According to CCSD(T)//ωB97X-D3(BJ), the gas-phase dissociative electron attachment e⁻ + GeMe2(iPr) → GeMe(iPr)⁻ + CH3 (remark: not checked against measurements) has a minimum energy thermochemically required for the reaction at 0 K of 1.43 eV.

According to r2SCAN-D4/SMD//B3LYP-D4 with no outer waters, the aqueous equilibrium [Ga(C5H7O2)(H2O)4]²⁺ + C5H7O2⁻ ⇌ [Ga(C5H7O2)2(H2O)2]⁺ + 2 H2O (ligand, in any protonation state: acetylacetonate) (remark: the same calculation in ωB97M-V/SMD missed its lab check; the method's mean absolute error on like measurements is 10.1 log units) has a log10 of the stability constant at 25 °C of 20.2.

According to rev-vdW-DF2, the band of the rock of NH2 bonded to Si (3 modes per cell) at the reacting site before the step N-H* + RuCp2 → N-Ru(C5H5)* + CpH on (0001) surface of β-Si3N4 bearing 6.0 NH2 and 6.0 NH per square nanometer (in-plane cell area of 1.5 nm²) (remark: such values missed their lab check in r2SCAN+rVV10) has an intensity-weighted band centre (harmonic) of 862 cm^-1.

According to HSE06 on r2SCAN geometries, an O atom (neighbours Ga at 1.82 Å (which has 4 O), Ga at 1.91 Å (4 O), Ga at 1.92 Å (4 O); 1.72 Å from the defect) at an O vacancy (charge +2; the missing O was bonded to 2 Ga and 1 Zn; nearest metals Ga at 1.8 Å, Zn at 2.3 Å, Ga at 2.4 Å, Ga at 3.1 Å and Ga at 3.1 Å) in amorphous Ga-Zn oxide (Ga:Zn = 2:1) (remark: such values missed their lab check; a learned potential made the glass) has an oxygen-17 quadrupolar coupling C_Q of 6.78 MHz and an asymmetry parameter η of the electric field gradient tensor of 0.09.

According to r2SCAN+rVV10//rev-vdW-DF2, adsorbed CH3CH2I on the ruthenium (0001) surface already bearing 1.9 methylcyclopentadienyl groups per square nanometer (in-plane cell area 1.59 nm²) (remark: the same calculation in rev-vdW-DF2 missed its lab check on clean surfaces) has an adsorption energy E_ads (negative = bound) of -1.37 eV.

According to HSE06+D3(BJ) + transition-state theory with a kT/h prefactor, near-interface V_O, amorphous Al2O3 on 1L WSe2 (3.2 Å into the amorphous Al2O3 from interface 1, total charge +1, reaction: H in the O vacancy → the vacancy + H on a nearby anion) (remark: one path at one site in one model; an end point may not be fully relaxed; may include a change elsewhere in the stack; a higher saddle may be missing; the path dips below its end; not checked against measurements) has a log10 of the ZPE-corrected reverse rate constant in s⁻¹ at 125 °C of 6.0 and a log10 of the ZPE-corrected reverse rate constant in s⁻¹ at 400 °C of 9.1.

According to HISS, amorphous indium gallium zinc oxide (In:Ga:Zn = 5:1:6 in atomic ratio) with interstitial oxygen (remark: a learned potential made the glass; not checked against measurements; it may sooner change its charge at most sites; a lower hop is often missed) has a standard deviation over sites of the lowest single-hop barrier (charge 0, the O-O bond passes to another pair of O) of 0.36 eV.

At the RPBE level, diffusion of the interstitial H along the (103)[010] symmetric tilt grain boundary in C11b WSi2 (remark: not checked against measurements) shows a ΔE_seg (reference: same defect in bulk WSi2, negative = segregation favored) of -0.18 eV.

According to finite-field PBEsol, those unreacted O-H bonds that were held in place (8 per cell) around the step O-H* + HfCl4 → O-HfCl3* + HCl on α-quartz SiO2(0001) with a geminal silanol density of 9.7 nm⁻² (in-plane cell area of 1.4 nm²) (remark: not checked against measurements; the product may have lower forms; each bond is taken as a local mode) has a ΣI_IR of their stretches (after the step, E ∥ surface normal) of 28 km/mol.

According to r²SCAN, the Cu-H pair (Cu on Mo's site and interstitial H) in Mo (space group Im-3m) (108-site supercell, 1.68 Å apart, sharing 2 host neighbours, H beside 3 Mo) has a relaxation volume difference ΔΩ_rel (pair minus sum of isolated defects) of -0.5 Å³, a max. displacement of a matrix atom of 0.06 Å, a net Bader charge of copper of -0.32 e, a shortest copper-molybdenum distance of 2.62 Å, an offset Δr(Cu) from the lattice site of 0.25 Å and a net Bader charge of hydrogen of -0.44 e.

At the r2SCAN+rVV10 level, the band of the up-and-down vibration of H bonded to three Ir (one mode per cell) at the reacting site before the step NMe2* + H* → HNMe2 (earlier: HNMe2 dissociates at a bond to H) on bare Ir(111) (1.0 nm² cell) (remark: not checked against measurements) shows a per-cell infrared absorption intensity for light polarized normal to the surface of 0.0 km/mol.

According to ωB97M-V/SMD//B3LYP-D4, the aqueous cleavage of the Si-Sb bond of SiF3-SbH2 (a cluster model of antimony-doped silicon) by water (3 additional explicit water molecules, pure water, associative mechanism) (remark: this method missed its lab check) has a gas-phase ΔEel part of the activation Gibbs energy at 25 °C of 3.4 kJ/mol, a continuum solvation term of the activation Gibbs energy ΔG‡ at 25 °C of 8.4 kJ/mol, a vibrational zero-point term in the activation Gibbs energy at T = 25 °C of 4.0 kJ/mol, a thermal enthalpy contribution to the Gibbs free energy of activation at 25 °C of 2.5 kJ/mol and a −TΔS contribution to ΔG‡ at 25 °C of 39.3 kJ/mol.